DFT results

Crystal; Space group; Case; Functional; Result
trigonal ordered In0.5Al0.5Sb; P3m1, trigonal; strained +5.4% in shear between [11-20] and [0001]; PET-OMat-S (machine-learned potential); "E_strain 5.455 meV per atom; tangential stress 0.970 GPa"
trigonal ordered AlTe0.25Se0.5S0.25; P3m1, trigonal; uniaxially strained by -1.6% along [1-100]; PBE+D3(BJ); "E_strain 1.694 meV per atom; uniaxial tensile stress (negative in compression) -1.338 GPa"